Computed values

[r²SCAN] interstitial Ru in amorphous GeSe, charge: 0, configurational average over supercells (remark: not checked against measurements; a learned potential made the glass; a saddle is unconfirmed): migration energy barrier to a distance of 10 Å, referenced to the lowest site = 2.82 eV
[PBEsol on r2SCAN geometries] interstitial Mn in amorphous Si3N4, charge: +1, configurational average over supercells (remark: not checked against measurements; a learned potential made the glass; the guest binds to a flaw of the glass in some cells; a lower path may be missing): migration energy barrier to a distance of 10 Å, referenced to the lowest site = 3.06 eV